Calculated properties

cubic Mo₃Zn₂N [P4₁32, no. 213] / SevenNet-0+D3(BJ) (machine-learned potential) / enthalpy of formation -0.30 eV per atom
tetragonal YNi₂SiP [I4mm, no. 107] / vdW-DF-cx / enthalpy of formation -1.03 eV per atom
Cs3TlCd2Ti2O8 [P-4] / DFT (PBEsol) / enthalpy of formation -1.99 eV per atom
tetragonal Mg₂PdBi [P4/mmm, no. 123] / DFT (PBEsol) / enthalpy of formation -0.41 eV per atom
rhombohedral Ag₆AsPO₈ [R3, no. 146] / MACE-MPA-0 (machine-learned potential) / enthalpy of formation -0.98 eV per atom
monoclinic AgAsO₃ [C2/m, no. 12] / MACE-MPA-0 (machine-learned potential) / enthalpy of formation -1.01 eV per atom
tetragonal Cs₂Rb₂Na₄SeS₃ [I4mm, no. 107] / BLYP (remark: doubtful: it includes the strain energy of another functional's geometry) / enthalpy of formation -1.29 eV per atom
orthorhombic Pt₄NiAl₂Co₃ [Amm2, no. 38] / PET-OMat-S (machine-learned potential) / enthalpy of formation -0.44 eV per atom
Mg2CoCu3O6 [Pm] / DFT (PBEsol) (remark: doubtful) / enthalpy of formation -1.27 eV per atom
Ba2Sr4Bi3O2 [I4/mmm] / HSE06 hybrid DFT (remark: doubtful: it includes the strain energy of another functional's geometry) / enthalpy of formation -1.63 eV per atom
rhombohedral KNa₂Au₃P₂ [R3̄m, no. 166] / DFT (PBEsol) / enthalpy of formation -0.42 eV per atom
rhombohedral Cs₂Sn₂O₃ [R3̄m, no. 166] / HSE06 hybrid DFT / enthalpy of formation -1.39 eV per atom
orthorhombic Ti₃Ni₄Ge₄ [Immm, no. 71] / MACE-MPA-0 (machine-learned potential) / enthalpy of formation -0.57 eV per atom
monoclinic PtCoMn₄ [P2₁/m, no. 11] / HSE06 hybrid DFT (remark: doubtful) / enthalpy of formation -0.23 eV per atom
orthorhombic IrRh₃Al₁₂ [Imm2, no. 44] / DFT (PBEsol) / enthalpy of formation -0.64 eV per atom
orthorhombic Mg₂Pb₃Se₃Te₂ [Imm2, no. 44] / DFT-LDA (remark: doubtful: it includes the strain energy of another functional's geometry) / enthalpy of formation -0.64 eV per atom